DFT results

- the aqueous cleavage of the Si-O bond of Si(OSiH3)2(O⁻)-OSiH3 (a cluster model of SiO2 in an alkali) by water (helped by H3PO4), 3 further explicit waters, etchant at 1 mol/L, associative path: ωB97M-V/C-PCM//B3LYP-D4 (remark: this method missed its lab check) ΔG‡ at 25 °C (maximum rise in G from the reactants or any prior minimum) 53.1 kJ/mol, per-bond log10 TST rate (rate in s⁻¹) for 1 M etchant at T = 25 °C 3.5